Formula & Space group & Case & Method & Remark & Result \\
\hline
RbLiCoO₂ & Cccm, orthorhombic & - & DFT (r2SCAN) & - & magnetic moment 0.0 μB per atom \\
HfZr2TiO8 & Cm & at 4 GPa & DFT (PBE) & - & m_e* 0.96 m0 \\
Zn₆S₄TeSe & R3, rhombohedral & - & DFT (PBEsol) & - & m_e* 0.15 m0 \\
spinel dilithium molybdate & - & - & DFT (PBEsol) & without LO-TO splitting & highest phonon wavenumber at q = 0 (without LO–TO splitting) 891 cm-1 \\
Cd₅Se₂Te₃ & I4̄m2, tetragonal & - & DFT (PBE) & - & atomic volume 34 Å^3/atom \\
ZrSSe & I2₁2₁2₁, orthorhombic & - & MACE-MPA-0 (machine-learned potential) & - & ΔH_f -1.1 eV per atom \\
Mg₅Cd₃S₈ & P4̄, tetragonal & - & GLLB-SC & - & m_e* 0.29 m0 \\
Gd2La5Pt16 & I-42m & - & PBE+U & - & atomic volume 21 Å^3/atom \\